## Si, iron interstitial defect adjacent to a substitutional boron dopant, charge 0, spin 3/2, about C3v symmetry, nucleus: Si with 1 B at 2.07 Å and 3 Si at 2.39 Å, 4.33 Å from the atom with the most spin
DD-PBE0 on HSE06 geometries results
Voronoi atomic spin population ρ: 0.021 electrons

## baddeleyite-type HfO$_{2}$, tantalum substitutional on hafnium, charge -1, spin 1, about C1 symmetry, nucleus: Ta with 7 O at 2.10 to 2.26 Å, part of the defect and with the most spin
r2SCAN on HSE06 geometries results
Voronoi atomic spin population ρ: 1.208 electrons